{"compound": "a shorted capacitor of polar (Pca21) ZrO2 (001) between W(110) electrodes", "system": "8 cation planes thick, bcc W strained to fit the film, abrupt single-domain model, polarization counted from cubic fluorite, with 1/2 O added and 1/2 H added for each outermost cation at its top interface, at the top electrode", "method": "r²SCAN+rVV10", "remark": "this method missed its lab check; includes any change in the interface's bonding", "ΔΦB for electrons (P away from electrode − P toward electrode) [eV]": 0.12, "effective screening length λ [angstrom]": 0.009}
{"compound": "SiO2(101) (α-cristobalite, 4.9 single silanols/nm²)", "system": "band of the rock of CH3 bonded to N (mixed with the antisymmetric deformation of CH3 bonded to N; the highest in wavenumber of 3 such; 3 modes per cell) at the reacting site after the step Zn-O-H* + Hf(NMe2)4 → Zn-O-Hf(NMe2)3* + HNMe2 (earlier: ZnMe2 binds at O-H and loses Me as CH4, then H2O replaces the grafted group's Me with OH, releasing CH4), supercell cross-section 1.6 nm²", "method": "rev-vdW-DF2", "remark": "not checked against measurements; the product may have lower forms", "IR intensity per cell from the dynamic dipole normal to the surface [km/mol]": 22}
{"compound": "a-Ga-Zn-O (cation ratio Ga:Zn = 1:1)", "system": "O atom (bonded to 2 Ga and 1 Zn at 1.84 to 1.96 Å), quenched, defect-free, sample ID 6", "method": "r2SCAN", "remark": "such values missed their lab check; a learned potential made the glass", "¹⁷O NMR quadrupolar coupling parameter C_Q [MHz]": 4.60, "EFG asymmetry parameter η": 0.23}
{"compound": "B_i near the SiO2/Si3N4 interface", "system": "1.1 Å into the amorphous Si3N4 from interface 2, bonded to 1 N + 2 O at charge +3, bonded to 1 N + 1 O + 1 Si at charge -1", "method": "HSE06", "remark": "one site in one model; its rebonding leaves an atom further out short of a bond; the defect moves or rebonds away from this site; this method missed its lab check", "one third of the trace of the 29Si hyperfine tensor A, atom with the most spin, charge state +2 [MHz]": -869.3}
{"compound": "Rh", "space_group": "Fm-3m", "system": "in compression along [110], other stresses relaxed", "method": "r2SCAN", "true stress in compression at 0.8% strain [GPa]": 3.61, "true stress in compression at 2% strain [GPa]": 9.63, "true stress in compression at 4% strain [GPa]": 21.3, "true stress in compression at 6% strain [GPa]": 34.9, "true stress in compression at 8% strain [GPa]": 50.4, "true stress in compression at 10% strain [GPa]": 68.0}
{"compound": "amorphous HfO2 on amorphous Al2O3", "system": "O atom (bonded to 3 Al at 1.74 to 1.88 Å; 2.5 Å from the defect's centre; 2.0 Å into the amorphous Al2O3 from the interface) at an O vacancy (charge +2; 0.1 Å into the amorphous Al2O3 from the interface) in a stack", "method": "PBEsol ΔSCF on HSE06 geometries", "remark": "atoms' shifts narrowly missed their lab check; one small model of the interface; includes a wider rearrangement of the stack; atoms move off their sites; a lower structure may be missing", "O 1s CLS vs. mean BE inside defect-free a-Al2O3 [eV]": 0.59, "initial-state contribution to the O 1s core-level shift relative to the mean line position inside defect-free amorphous Al2O3 [eV]": 0.41, "ΔBE(O 1s), final-state component, w.r.t. avg. BE inside defect-free a-Al2O3 [eV]": 0.18}
{"compound": "Ni", "space_group": "Fm-3m", "system": "under (111)[1-10] shear, all other stress components relaxed", "method": "PBEsol", "d_min(Ni–Ni) at peak stress (neighbor pairs of the unstrained lattice) [angstrom]": 2.38, "length of the longest original Ni–Ni bond at the stress maximum [angstrom]": 2.63}
{"compound": "Ta", "space_group": "Im-3m", "system": "randomly placed Ge atoms on Ta sites, 6.0 per 100 lattice sites", "method": "PBEsol", "rms displacement u_rms of atoms from their lattice sites [angstrom]": 0.06, "maximum principal strain of any cell against the equal-volume ideal crystal, uncertainty up to 2 percentage points [%]": 0.5}